[DFT-r2SCAN] ScFe2Pd9 (space group P4/mmm): minimum Fe–Pd interatomic distance = 2.72 Å, nearest-neighbour spacing d(Pd–Pd) = 2.72 Å, minimum Sc–Pd interatomic distance = 2.76 Å
[DFT-r2SCAN] Sc2Ga3Al3 (space group Pmmm): minimum Ga–Al interatomic distance = 2.84 Å, minimum Sc–Ga interatomic distance = 2.86 Å, minimum Sc–Al interatomic distance = 2.87 Å
[DFT-r2SCAN] Sb2OSe2 (space group Cmc21): minimum Sb–O interatomic distance = 2.04 Å, minimum Sb–Se interatomic distance = 2.73 Å
[DFT-r2SCAN] Ba5Ag2Ga (space group I4/mcm): nearest-neighbour spacing d(Ag–Ag) = 2.83 Å, minimum Ba–Ag interatomic distance = 3.55 Å, minimum Ba–Ga interatomic distance = 3.70 Å
[DFT-r2SCAN] CdCoIO6 (space group P312): minimum Co–O interatomic distance = 1.90 Å, minimum I–O interatomic distance = 1.90 Å, minimum Cd–O interatomic distance = 2.31 Å
[r²SCAN+rVV10] AgMgSn2Te4 (space group P2/m): minimum Mg–Te interatomic distance = 2.96 Å, minimum Ag–Te interatomic distance = 2.98 Å, minimum Sn–Te interatomic distance = 3.09 Å
[r²SCAN+rVV10] RbPb3Cl7 (space group C2/m): minimum Pb–Cl interatomic distance = 2.84 Å, minimum Rb–Cl interatomic distance = 3.19 Å
[DFT-r2SCAN] TaNb3 (space group Fm-3m): nearest-neighbour spacing d(Nb–Nb) = 2.86 Å, minimum Ta–Nb interatomic distance = 2.86 Å
[DFT-r2SCAN] Sr2Ag4Zn3Ga (space group P-4m2): minimum Ag–Zn interatomic distance = 2.58 Å, minimum Ag–Ga interatomic distance = 2.64 Å, minimum Sr–Zn interatomic distance = 3.45 Å
[DFT-r2SCAN] ScNpO4(OH)2 (space group P-1): minimum O–H interatomic distance = 0.97 Å, minimum Np–O interatomic distance = 1.90 Å, minimum Sc–O interatomic distance = 2.08 Å
[DFT-r2SCAN] RhIrPt2 (space group Pmm2): minimum Rh–Pt interatomic distance = 2.67 Å, minimum Ir–Pt interatomic distance = 2.69 Å
[r²SCAN+U] NaV3F10 (space group C2/c): minimum V–F interatomic distance = 1.81 Å, minimum Na–F interatomic distance = 2.11 Å
[r²SCAN+rVV10] C8H13NO2 (space group P21): minimum H–N interatomic distance = 1.03 Å, minimum C–H interatomic distance = 1.09 Å, minimum C–O interatomic distance = 1.21 Å
[DFT-r2SCAN] TaCuGaAl (space group Pmmm): minimum Cu–Al interatomic distance = 2.71 Å, minimum Ta–Ga interatomic distance = 2.71 Å
[r²SCAN+rVV10] Tl2ZrTe3 (space group P21/m): minimum Zr–Te interatomic distance = 2.81 Å, minimum Tl–Te interatomic distance = 3.26 Å
[DFT-r2SCAN] Ru5Sn7 (space group I4mm): minimum Ru–Sn interatomic distance = 2.60 Å
[DFT-r2SCAN] RbAg5F8 (space group C2/m): minimum Ag–F interatomic distance = 2.15 Å, minimum Rb–F interatomic distance = 2.95 Å
[r²SCAN+rVV10] Ge3AsTe6 (space group P21/m): minimum As–Te interatomic distance = 2.64 Å, minimum Ge–Te interatomic distance = 2.68 Å, nearest-neighbour spacing d(Te–Te) = 2.86 Å
[DFT-r2SCAN] Sr4CaO5 (space group I4/m): minimum Ca–O interatomic distance = 2.45 Å, minimum Sr–O interatomic distance = 2.53 Å
[DFT-r2SCAN] La2Ir4InGe3 (space group P-4m2): minimum Ir–Ge interatomic distance = 2.44 Å, minimum Ir–In interatomic distance = 2.64 Å, minimum La–Ir interatomic distance = 3.23 Å
[DFT-r2SCAN] CaAl2Si2 (space group P-3m1): minimum Al–Si interatomic distance = 2.50 Å, minimum Ca–Si interatomic distance = 3.04 Å
[DFT-r2SCAN] Cm2Ta2O7Cl2 (space group C2/m): minimum Ta–O interatomic distance = 1.91 Å, shortest Cm–O bond length = 2.37 Å, shortest Cm–Cl bond length = 2.86 Å
[DFT-r2SCAN] U3HfZr2N6 (space group C2/m): minimum Hf–N interatomic distance = 2.25 Å, minimum Zr–N interatomic distance = 2.29 Å, minimum U–N interatomic distance = 2.46 Å
[r²SCAN+rVV10] C12H14Cl4CuF2N2 (space group P21/c): minimum N–H interatomic distance = 1.04 Å, minimum H–C interatomic distance = 1.08 Å, minimum C–F interatomic distance = 1.35 Å, nearest-neighbour spacing d(C–C) = 1.38 Å, minimum H–Cl interatomic distance = 2.19 Å, minimum Cu–Cl interatomic distance = 2.30 Å
[r²SCAN+U] CoAlIrO6 (space group P-31c): minimum Al–O interatomic distance = 1.88 Å, minimum Ir–O interatomic distance = 1.91 Å, minimum Co–O interatomic distance = 2.06 Å
[DFT-r2SCAN] CaCdAsH (space group R-3m): minimum Cd–H interatomic distance = 1.90 Å, minimum Ca–H interatomic distance = 2.55 Å, minimum Cd–As interatomic distance = 2.65 Å, minimum Ca–As interatomic distance = 3.08 Å
[r²SCAN+rVV10] Ag3SeAt (space group P21): minimum Ag–Se interatomic distance = 2.60 Å, minimum Ag–At interatomic distance = 2.96 Å
[DFT-r2SCAN] EuScGe (space group I4/mmm): minimum Sc–Ge interatomic distance = 2.91 Å, minimum Eu–Ge interatomic distance = 3.23 Å
[DFT-r2SCAN] Ba6IrPd2Au (space group R3): minimum Ba–Ir interatomic distance = 3.06 Å, minimum Ba–Pd interatomic distance = 3.19 Å, minimum Ba–Au interatomic distance = 3.33 Å
[DFT-r2SCAN] Ti6Pd5Sn (space group Immm): minimum Ti–Pd interatomic distance = 2.73 Å, minimum Pd–Sn interatomic distance = 2.83 Å
[r²SCAN+rVV10] GdMnBr (space group P-3m1): nearest-neighbour spacing d(Mn–Mn) = 2.30 Å, minimum Gd–Br interatomic distance = 2.95 Å
[r²SCAN+rVV10] La8P4S3 (space group C2/m): minimum La–P interatomic distance = 2.92 Å, minimum La–S interatomic distance = 2.97 Å